Computed values

- O<sub>3</sub>SiZn [Pnma, No. 62]: SevenNet-l3i5 (machine-learned potential) formation energy from the elements -1.98 eV per atom [experimental value: O3SiZn (phase not stated): formation enthalpy -1232 kJ/mol (298 K)]
- Au<sub>2</sub>CaMg [R-3m, No. 166]: PBEsol minimum optical phonon frequency ω<sub>min</sub> at the Γ point (imaginary modes negative) 64.41 cm⁻¹
- C<sub>2</sub>N<sub>4</sub>Si [Pn-3m, No. 224]: HSE06 computed band gap 5.59 eV
- Ga5N2PAs2 [R3m], S substituting for As (site 2 of 2), 1 in 8: PBEsol (remark: doubtful) energy of substitution -0.84 eV
- FeInO<sub>6</sub>Zn<sub>3</sub> [R3m, No. 160], neutral Cu at an interstitial site (Cu<sub>i</sub>), supercell size: 33 atoms: r2SCAN (remark: not the ground state) DOS within ~0.4 eV of E<sub>F</sub> 0.092 states/eV per atom, spin polarization around the Fermi energy -73.06 %, cell spin magnetic moment 14.09 μB, largest local magnetic moment (spin contribution) 3.997 μB
- Al<sub>2</sub>Ga<sub>3</sub>InN<sub>6</sub> [C2, No. 5]: HSE06 computed band gap 3.09 eV
- HfS<sub>2</sub> [R-3m, No. 166], free-standing 2D crystal, layer count 2: r2SCAN+rVV10 electron affinity (EA) 5.19 eV
- orthorhombic CuGeO<sub>3</sub>, free-standing 2D crystal, layer number N = 1: HSE03 (remark: not the ground state) largest local magnetic moment (spin contribution) 0.723 μB
- LiNbO3-type O₃SnZn [R3c, #161], rhenium-for-tin substitution, 1 in 8: HSE12s computed ε(lowest unoccupied) − ε(highest occupied) 1.809 eV, cell spin magnetic moment 3 μB, largest local magnetic moment (spin contribution) 1.855 μB
- MoS<sub>6</sub>Se<sub>2</sub>Ta<sub>3</sub> [Imm2, No. 44], N dopant on a S site (N<sub>S</sub>) (site 2 of 3), 1 out of 12: LDA DOS within ~0.4 eV of E<sub>F</sub> 0.479 states/eV per atom
- kesterite Cu<sub>2</sub>GeTe<sub>4</sub>Zn, Ir dopant on a Cu site (Ir<sub>Cu</sub>) (site 2 of 2), 1 out of 8: PBEsol (remark: doubtful) energy of substitution 1.42 eV
- LiO<sub>6</sub>Pb<sub>2</sub>Sc [R3, No. 146]: PBE0 (remark: doubtful) computed widest gap in the density of states around E<sub>F</sub> 3.064 eV